Calculated properties

Q: What does r²SCAN+rVV10 give for P42/nmc tetragonal Hf$_{0.5}$Zr$_{0.5}$O$_2$, In on 18.8% of cation sites, compensating O vacancies on 4.69% of O sites (stress-free, one quasi-random Hf13Zr13In6O61 cell) (remark: this method missed its lab check; the tetragonal cell is distorted, and is tetragonal only on average; nearer to cubic than to tetragonal)?
A: The mean static permittivity (at fixed strain) is 26.7, the lowest principal static permittivity (at fixed strain) is 23.3, the middle principal static permittivity (at fixed strain) is 27.2 and the highest principal static permittivity (at fixed strain) is 29.5.

Q: What does PBEsol give for monoclinic (P21/c) HfO2 with La on 12.5% of the cation sites and compensating vacancies on 3.12% of the O sites (stress-free, one quasi-random Hf28La4O62 cell)?
A: The mean static permittivity (at fixed strain) is 19.4, the lowest principal static permittivity (at fixed strain) is 16.8, the middle principal static permittivity (at fixed strain) is 19.9 and the highest principal static permittivity (at fixed strain) is 21.6.

Q: What does LDA give for the layered Ruddlesden-Popper perovskite Sr$_5$Ti$_4$O$_{13}$ ((001) film at +2% biaxial strain, space group Cmc21, the ideal Ruddlesden-Popper cell's axes a ≤ b, single domain at 0 K and fixed strain) (remark: the same calculation in r2SCAN+rVV10 missed its lab check; the cell is polar, so this may be a frozen ferroelectric's response)?
A: The mean static permittivity is 78.9, the static permittivity normal to the film is 33.7, the static permittivity along a is 102, the static permittivity along b is 102 and the static permittivity along c is 33.7.

Q: What does PBEsol give for P42/nmc tetragonal ZrO$_2$, Ca on 3.12% of cation sites, compensating O vacancies on 1.56% of O sites (clamped to the polar phase's (111) plane at +3% biaxial strain, in its own lowest orientation, one quasi-random Zr31CaO63 cell) (remark: the same calculation in r2SCAN+rVV10 missed its lab check; the tetragonal cell is distorted, and is tetragonal only on average; linear only in small fields)?
A: The mean static permittivity (at fixed strain) is 39.0, the static permittivity normal to the film (at fixed strain, with its fourfold axis at about 55° to the film's normal) is 29.9, the lowest principal static permittivity (at fixed strain) is 22.3, the middle principal static permittivity (at fixed strain) is 35.4 and the highest principal static permittivity (at fixed strain) is 59.4.

Task: estimate the PBEsol result for t-phase (P42/nmc) Hf$_{0.5}$Zr$_{0.5}$O$_2$ with Ca dopants on 3.12% of cation sites and both compensating (1.56%) and uncompensated (3.12%) vacancies on the O sublattice (stress-free, one quasi-random Zr16Hf15CaO61 cell) (remark: the same calculation in r2SCAN+rVV10 missed its lab check; the tetragonal cell is distorted, and is tetragonal only on average; functionals disagree widely; the atoms moved further after the cell was relaxed, which leaves some stress).
Answer: mean static permittivity (at fixed strain) 58.9, lowest principal static permittivity (at fixed strain) 22.8, middle principal static permittivity (at fixed strain) 59.2 and highest principal static permittivity (at fixed strain) 94.8

Q: What does LDA give for O-deficient Si-doped monoclinic ZrO$_2$ (P21/c), 6.25% of cations replaced by Si and 3.12% of O sites vacant without charge compensation (stress-free, one quasi-random Zr30Si2O62 cell) (remark: not checked against measurements)?
A: The mean static permittivity (at fixed strain) is 19.8, the mean optical permittivity is 5.70, the lowest principal static permittivity (at fixed strain) is 16.5, the middle principal static permittivity (at fixed strain) is 19.4 and the highest principal static permittivity (at fixed strain) is 23.6.

Q: What does PBEsol give for tetragonal (P42/nmc) ZrO2 with Y on 12.5% of the cation sites and compensating vacancies on 3.12% of the O sites, with the dopants clustered on neighbouring sites (stress-free, Zr28Y4O62 cell) (remark: the same calculation in r2SCAN+rVV10 missed its lab check)?
A: The mean static permittivity (at fixed strain) is 47.0, the lowest principal static permittivity (at fixed strain) is 22.8, the middle principal static permittivity (at fixed strain) is 58.3 and the highest principal static permittivity (at fixed strain) is 60.0.

Q: What does r²SCAN+rVV10 with PBEsol's Born charges and ε∞ give for rutile-type TiO$_2$ with 1 Ge substituted for Ti per 8 formula units ((110) film at -2% biaxial strain, space group C2/m, the ideal rutile cell's axes a ≤ b, single domain at 0 K and fixed strain) (remark: this method missed its lab check; for one orientation of the dopants; undoped rutile TiO2 comes out much too soft)?
A: The mean static permittivity is 59.4, the static permittivity normal to the film is 73.2, the static permittivity along a is 58.5, the static permittivity along b is 58.5 and the static permittivity along c is 61.2.

Q: What does r2SCAN give for tetragonal (P42/nmc) ZrO2 with Sr on 3.12% of the cation sites and Mo on 3.12% of the cation sites (stress-free, one quasi-random Zr30SrMoO64 cell) (remark: the same calculation in r2SCAN+rVV10 missed its lab check)?
A: The mean static permittivity (at fixed strain) is 45.4, the lowest principal static permittivity (at fixed strain) is 20.3, the middle principal static permittivity (at fixed strain) is 53.6 and the highest principal static permittivity (at fixed strain) is 62.2.

Q: What does LDA give for polar orthorhombic (Pca21) Hf0.5Zr0.5O2 with Ti on 6.25% of the cation sites ((001) film at +3% biaxial strain, one quasi-random Hf15Zr15Ti2O64 cell) (remark: not checked against measurements)?
A: The mean static permittivity (at fixed strain) is 28.5, the static permittivity normal to the film (at fixed strain) is 28.4, the mean optical permittivity is 5.44, the static permittivity along the long axis a (at fixed strain) is 23.1, the static permittivity along b (at fixed strain) is 33.9 and the static permittivity along the polar axis c (at fixed strain) is 28.4.

Q: What does r2SCAN give for polar orthorhombic (Pca21) HfO2 with Ga on 12.5% of the cation sites and Nb on 12.5% of the cation sites (stress-free, one quasi-random Hf24Ga4Nb4O64 cell)?
A: The mean static permittivity (at fixed strain) is 28.9, the static permittivity along the long axis a (at fixed strain) is 19.7, the static permittivity along b (at fixed strain) is 32.5 and the static permittivity along the polar axis c (at fixed strain) is 34.6.

Q: What does LDA give for monoclinic (P21/c) HfO2 with V on 12.5% of the cation sites and compensating vacancies on 3.12% of the cation sites (stress-free, one quasi-random Hf27V4O64 cell)?
A: The mean static permittivity (at fixed strain) is 19.7, the lowest principal static permittivity (at fixed strain) is 16.2, the middle principal static permittivity (at fixed strain) is 20.8 and the highest principal static permittivity (at fixed strain) is 22.1.

Task: estimate the PBEsol result for Hf$_{0.5}$Zr$_{0.5}$O$_2$:Ga (6.25 cat%) in the monoclinic P21/c phase with compensating V_O on 1.56% of sites (clamped to the polar phase's (001) plane at -2% biaxial strain, in its own lowest orientation, one quasi-random Hf15Zr15Ga2O63 cell) (remark: not checked against measurements).
Answer: mean static permittivity (at fixed strain) 18.7, static permittivity normal to the film (at fixed strain, with its long axis along the film's normal and its twofold axis in the film's plane) 16.2, mean optical permittivity 5.11, lowest principal static permittivity (at fixed strain) 15.7, middle principal static permittivity (at fixed strain) 19.7 and highest principal static permittivity (at fixed strain) 20.7

Task: estimate the PBEsol result for ZrO$_2$ with the monoclinic P21/c structure and dual cation substitution by Si (6.25%) and Sn (6.25%) (stress-free, one quasi-random Zr28Si2Sn2O64 cell) (remark: a more distorted form of the stress-free monoclinic phase is lower).
Answer: mean static permittivity (at fixed strain) 19.7, lowest principal static permittivity (at fixed strain) 16.6, middle principal static permittivity (at fixed strain) 19.8 and highest principal static permittivity (at fixed strain) 22.6

Task: estimate the r²SCAN+rVV10 result for Pca2₁ Hf$_{0.5}$Zr$_{0.5}$O$_2$ with 6.25% Lu on cation sites, compensated by vacancies on 1.56% of O sites ((001) film at 0% biaxial strain, one quasi-random Hf15Zr15Lu2O63 cell) (remark: not checked against measurements).
Answer: mean static permittivity (at fixed strain) 22.5, static permittivity normal to the film (at fixed strain) 24.1, mean optical permittivity 4.83, static permittivity along the long axis a (at fixed strain) 19.7, static permittivity along b (at fixed strain) 23.8 and static permittivity along the polar axis c (at fixed strain) 24.1

Task: estimate the LDA result for tetragonal (P42/nmc) Hf0.5Zr0.5O2 with Ca on 3.12% of the cation sites and compensating vacancies on 1.56% of the O sites (clamped to the polar phase's (111) plane at -1% biaxial strain, in its own lowest orientation, one quasi-random Zr16Hf15CaO63 cell) (remark: the same calculation in r2SCAN+rVV10 missed its lab check; the tetragonal cell is distorted, and is tetragonal only on average).
Answer: mean static permittivity (at fixed strain) 30.0, static permittivity normal to the film (at fixed strain, with its fourfold axis at about 55° to the film's normal) 29.6, lowest principal static permittivity (at fixed strain) 22.3, middle principal static permittivity (at fixed strain) 30.9 and highest principal static permittivity (at fixed strain) 36.8

Task: estimate the r²SCAN+rVV10 result for monoclinic (P21/c) Hf0.5Zr0.5O2 with Gd on 12.5% of the cation sites and Nb on 12.5% of the cation sites (stress-free, one quasi-random Hf12Zr12Gd4Nb4O64 cell).
Answer: mean static permittivity (at fixed strain) 20.6, lowest principal static permittivity (at fixed strain) 16.3, middle principal static permittivity (at fixed strain) 21.8 and highest principal static permittivity (at fixed strain) 23.7

Task: estimate the r²SCAN+rVV10 result for P42/nmc tetragonal HfO$_2$, Ca on 6.25% of cation sites, compensating O vacancies on 3.12% of O sites (clamped to the polar phase's (111) plane at 0% biaxial strain, in its own lowest orientation, one quasi-random Hf30Ca2O62 cell) (remark: this method missed its lab check; the tetragonal cell is distorted, and is tetragonal only on average).
Answer: mean static permittivity (at fixed strain) 27.4, static permittivity normal to the film (at fixed strain, with its fourfold axis at about 55° to the film's normal) 27.4, lowest principal static permittivity (at fixed strain) 22.8, middle principal static permittivity (at fixed strain) 27.3 and highest principal static permittivity (at fixed strain) 32.1

Q: What does r²SCAN+rVV10 give for monoclinic (P21/c) HfO2 (clamped to the polar phase's (111) plane at +1% biaxial strain, in its own lowest orientation) (remark: not checked against measurements)?
A: The mean static permittivity (at fixed strain) is 18.3, the static permittivity normal to the film (at fixed strain, with its long axis at about 55° to the film's normal, its twofold axis at about 55° to the film's normal and the normal within its obtuse angle) is 19.7, the mean optical permittivity is 4.74, the lowest principal static permittivity (at fixed strain) is 15.8, the middle principal static permittivity (at fixed strain) is 19.0 and the highest principal static permittivity (at fixed strain) is 20.2.

Task: estimate the LDA result for Gd-doped rutile TiO$_2$ with 1 Gd replacing Ti and 1 interstitial H per 8 formula units (lowest arrangement found, stress-free, space group P1, the ideal rutile cell's axes a ≤ b, single domain at 0 K and fixed strain) (remark: the same calculation in r2SCAN+rVV10 missed its lab check; the cell is polar, so this may be a frozen ferroelectric's response; undoped rutile TiO2 comes out much too soft).
Answer: mean static permittivity 59.2, static permittivity along a 50.9, static permittivity along b 57.4 and static permittivity along c 69.3

Task: estimate the PBEsol result for Pca2₁ HfO$_2$ with 6.25% Gd on cation sites, compensated by vacancies on 1.56% of O sites ((001) film at 0% biaxial strain, one quasi-random Hf30Gd2O63 cell) (remark: not checked against measurements).
Answer: mean static permittivity (at fixed strain) 22.5, static permittivity normal to the film (at fixed strain) 23.3, mean optical permittivity 5.08, static permittivity along the long axis a (at fixed strain) 20.0, static permittivity along b (at fixed strain) 24.4 and static permittivity along the polar axis c (at fixed strain) 23.3

Task: estimate the r²SCAN+rVV10 with PBEsol's Born charges and ε∞ result for Al-substituted rutile TiO$_2$ (8-f.u. supercell, 2 Al_Ti, 1 oxygen vacancy) (lowest arrangement found, (110) film clamped to the lattice of RuO2, space group Cm, the ideal rutile cell's axes a ≤ b, single domain at 0 K and fixed strain) (remark: this method missed its lab check; the cell is polar, so this may be a frozen ferroelectric's response; undoped rutile TiO2 comes out much too soft).
Answer: mean static permittivity 42.3, static permittivity normal to the film 31.6, static permittivity along a 32.0, static permittivity along b 32.0 and static permittivity along c 62.9

Task: estimate the PBEsol result for monoclinic (P21/c) HfO2 with Zr on 75% of the cation sites (stress-free, one quasi-random Zr24Hf8O64 cell).
Answer: mean static permittivity (at fixed strain) 20.0, lowest principal static permittivity (at fixed strain) 16.4, middle principal static permittivity (at fixed strain) 20.8 and highest principal static permittivity (at fixed strain) 22.9

Task: estimate the r²SCAN+rVV10 result for P42/nmc tetragonal HfO$_2$, Mg on 3.12% of cation sites, compensating O vacancies on 1.56% of O sites (clamped to the polar phase's (111) plane at +3% biaxial strain, in its own lowest orientation, one quasi-random Hf31MgO63 cell) (remark: this method missed its lab check; the tetragonal cell is distorted, and is tetragonal only on average).
Answer: mean static permittivity (at fixed strain) 36.4, static permittivity normal to the film (at fixed strain, with its fourfold axis at about 55° to the film's normal) 23.5, lowest principal static permittivity (at fixed strain) 17.2, middle principal static permittivity (at fixed strain) 24.9 and highest principal static permittivity (at fixed strain) 67.2